Mo<sub>5</sub>Si<sub>3</sub> (I4/mcm) (W5Si3-type structure, in shear on (110) along [1-11], other stresses relaxed) was studied in RPBE (remark: not checked against measurements), where its engineering shear strain at peak shear stress equals 23.4 %.
Within r2SCAN, ZrC (Fm-3m) (in shear on (111) along [11-2], other stresses relaxed) (remark: not checked against measurements; in r2SCAN an instability sets in before the peak) is found to have an engineering shear strain at peak shear stress of 45.5 %.
Within r2SCAN, Ru (Fm-3m) (in shear on (111) along [-1-12], other stresses relaxed) (remark: not checked against measurements; in r2SCAN an instability sets in before the peak) is found to have an engineering shear strain at peak shear stress of 24.5 %.
Within r2SCAN, AlSb (F-43m) (in shear on (111) along [11-2], other stresses relaxed) (remark: not checked against measurements) is found to have an engineering shear strain at peak shear stress of 35 %.
InAs (F-43m) (in shear on (001) along [100], other stresses relaxed) was studied in RPBE (remark: not checked against measurements), where its engineering shear strain at peak shear stress equals 29.8 %.
Co (Fm-3m) (in shear on (111) along [-1-12], other stresses relaxed) was studied in PBEsol (remark: not checked against measurements; the functionals may not fail in the same way; in PBEsol an instability sets in before the peak), where its engineering shear strain at peak shear stress equals 24.5 %.
TaN (P-62m) (ε-phase structure, in shear on (01-10) along [2-1-10], other stresses relaxed) was studied in r2SCAN (remark: not checked against measurements), where its engineering shear strain at peak shear stress equals 25.6 %.
Within r2SCAN, SrF<sub>2</sub> (Fm-3m) (fluorite-type structure, in shear on (111) along [11-2], other stresses relaxed) (remark: not checked against measurements; in r2SCAN an instability sets in before the peak) is found to have an engineering shear strain at peak shear stress of 31.5 %.
NbSi<sub>2</sub> (P6<sub>2</sub>22) (C40 structure, in shear on (0001) along [-12-10], other stresses relaxed) was studied in PBEsol (remark: not checked against measurements), where its engineering shear strain at peak shear stress equals 21 %.
Zr (P6<sub>3</sub>/mmc) (in shear on (10-10) along [-12-10], other stresses relaxed) was studied in PBEsol (remark: not checked against measurements), where its engineering shear strain at peak shear stress equals 7.0 %.
CaO (Fm-3m) (in shear on (110) along [1-10], other stresses relaxed) was studied in RPBE (remark: not checked against measurements; in r2SCAN an instability sets in before the peak), where its engineering shear strain at peak shear stress equals 24.5 %.
Within PBEsol, AuAl<sub>2</sub> (Fm-3m) (fluorite-type structure, in shear on (001) along [110], other stresses relaxed) (remark: not checked against measurements; in r2SCAN an instability sets in before the peak) is found to have an engineering shear strain at peak shear stress of 22.6 %.
Within PBEsol, LiF (Fm-3m) (in shear on (111) along [11-2], other stresses relaxed) (remark: not checked against measurements; in r2SCAN an instability sets in before the peak) is found to have an engineering shear strain at peak shear stress of 42 %.
Within PBEsol, Ni<sub>3</sub>Sn<sub>4</sub> (C2/m) (Ni3Sn4-type structure, axes b < c < a, β = 105°, in shear on (010) along [001], other stresses relaxed) (remark: not checked against measurements) is found to have an engineering shear strain at peak shear stress of 21 %.
Within RPBE, TiSi2 (Cmcm) (C49 structure, axes a < c < b, in shear on (010) along [001], other stresses relaxed) (remark: not checked against measurements) is found to have an engineering shear strain at peak shear stress of 17.5 %.